crystal & symmetry & functional & calculated electronic band gap [eV] \\
\hline
PbBi2TiO6 & R3 & LDA & 1.87 \\